Calculated properties

BaPbCu4O4 in I-4m2 by DFT-PBEsol => ρ 7.084 g/cm³, mean distance to the closest neighbouring atom 1.966 Å, lattice constant a 5.598 Å, unit-cell parameter c 9.913 Å, mean distance between the lead site and the 2 closest atoms 2.499 Å
Al$_2$B$_3$N$_4$P in Imm2, [001], [100] shear strain component = +2.25% by PBE+D3 => electron effective mass m* 0.52 m_e
γ-AlTi by DFT-PBEsol => bulk modulus B$_0$ 121 GPa; vs measured: AlTi (γ, P4/mmm): bulk modulus = 111 GPa
C$_3$Ge$_4$Si$_7$ in R3m, (0001) in-plane biaxial strain of -3%, no out-of-plane cell relaxation by DFT-PBE => near-Fermi-level density of states (DOS, window half-width ≈ 0.4 eV) 0.173 states/eV per atom, half-trace of the in-plane stress tensor (compression negative) -6.115 GPa
1T-Te$_2$Ti in P$\bar{3}$m1, -1.6% (0001) biaxial strain by rev-vdW-DF2 => frequency of the lowest Γ-point optical mode (negative values denote imaginary frequencies) 99.29 cm-1
CoNi$_2$Pt$_2$ in Imm2 by r2SCAN+rVV10 => near-Fermi-level density of states (DOS, window half-width ≈ 0.2 eV) 0.930 states/eV per atom, near-E$_F$ spin polarization -66.74 %, maximum atom-resolved spin moment 2.084 Bohr magnetons
Se$_2$Ti in P$\bar{3}$m1, at the lattice parameters of SnSe$_2$ by PBE+D3(BJ) => bulk modulus B$_0$ 9 GPa
thiospinel Co$_3$S$_4$, +1.5% (110) biaxial strain by DFT-PBE => calculated energy band gap 0.00 eV
MgLaYO4 in I4mm by DFT-PBE => ρ 5.753 g/cm³, mean distance to the closest neighbouring atom 2.080 Å, lattice constant a 3.867 Å, unit-cell parameter c 12.20 Å, mean distance between the yttrium site and the 5 closest atoms 2.420 Å
CdGeI$_4$, nanosheet by DFT-PBE => E$_{vac}$ − E$_{CBM}$ 4.09 eV
S$_5$SeTaW$_2$, nanosheet by DFT-PBE => mean distance to the closest neighbouring atom 2.439 Å, distance between the outermost atomic planes 3.301 Å, lattice constant a 3.274 Å, lattice parameter b 17.01 Å, mean distance between the tantalum site and the 6 closest atoms 2.487 Å
AlP in Pa$\bar{3}$, at the lattice parameters of AlAs by DFT-PBEsol => bulk modulus B$_0$ 49 GPa; vs measured: unstrained AlP (F-43m): bulk modulus = 95 GPa
B2 RuAl in Pm-3m, -0.8% uniaxial strain along [001] by DFT-PBEsol => near-Fermi-level density of states (DOS, window half-width ≈ 0.2 eV) 0.774 states/eV per atom, mean Fermi speed 5.684 10⁵ m/s, strain energy per atom 0.674 meV atom⁻¹, uniaxial stress σ (positive in tension) -1.991 GPa
AuCuO$_2$Rb$_2$ in C2/m by DFT-PBEsol => G$_{VRH}$ 7.53 GPa, isotropic Young's modulus in the Voigt–Reuss–Hill (VRH) scheme 20.16 GPa, ν$_{VRH}$ 0.339, polycrystalline longitudinal elastic wave velocity v$_l$ 2.460 km/s, polycrystalline transverse sound velocity 1.215 km/s
As$_2$B$_3$GaN$_2$ in Pmm2 by DFT-r2SCAN => harmonic average of the effective mass of holes over crystal directions 0.363 m_e
C$_2$Na$_5$NiS in P4/mmm, at the lattice parameters of Na$_5$NiSO$_2$ by DFT (LDA) => magnetization M 0.11 μB per atom
O$_2$Si in P1, -1.2% (001) biaxial strain by DFT-PBEsol => strain energy per atom 1.535 meV atom⁻¹, half-trace of the in-plane stress tensor (compression negative) -0.976 GPa
Mn$_3$NSn in Pm$\bar{3}$m by DFT-PBEsol => ρ 8.873 g/cm³, mean distance to the closest neighbouring atom 2.067 Å, lattice constant a 3.819 Å, mean distance between the tin site and the 12 closest atoms 2.700 Å
K$_3$P in P6$_3$/mmc by CHGNet 0.3.0+D3(BJ) (machine-learned potential) => average volume per atom 34.1 A^3/atom
C$_3$GeSnV$_3$ in Pmm2, P = 2 GPa by DFT-PBEsol => longest C bond length in the first coordination shell 2.133 Å, volumetric change -1.392 %
ordered Sc$_{0.5}$In$_{0.5}$N in Cmmm by SCAN (remark: doubtful: it includes the strain energy of another functional's geometry) => energy relative to the Amm2 ordering 5.978 meV atom⁻¹
Li$_4$O$_4$Ti in Cmcm, [001], [010] shear strain component = +4.5% by DFT-PBEsol => mean distance to the closest neighbouring atom 1.878 Å, distance from oxygen to the closest atom in its first coordination shell 1.823 Å, longest O bond length in the first coordination shell 2.142 Å
FeIr$_3$Ni$_2$Si$_3$ in P3m1 by DFT-PBEsol => average volume per atom 13.5 A^3/atom
F$_2$HP in P2$_1$2$_1$2$_1$, -0.75% (001) biaxial strain by r2SCAN+D3(BJ) => lattice constant a 4.234 Å, lattice parameter b 6.052 Å, unit-cell parameter c 7.520 Å, ρ 2.412 g/cm³, mean distance to the closest neighbouring atom 1.507 Å, distance from fluorine to the closest atom in its first coordination shell 1.599 Å